Q: What does r2SCAN ΔSCF on r2SCAN+rVV10 geometries give for a surface Al atom (bonded to 3 O, and to N of the adsorbate; 0.3 Å above the adsorbate-free surface's top heavy atom) beside intact adsorbed SiH2(NHtBu)2 on bare α-Al2O3(0001) (coverage 0.73 per nm²) (remark: its lab check passed, but had no case like this; partly dissociated, with a bond stretched by over 18%; a bond of the surface opens)?
A: The Al 2p3/2 chemical shift referenced to the substrate's own Al 2p3/2 line is -0.83 eV, the Al 2p3/2 core-level shift excluding final-state screening, relative to the same line of the substrate is -1.04 eV and the Al 2p3/2 XPS shift due to final-state effects, measured from the substrate's own peak is 0.21 eV.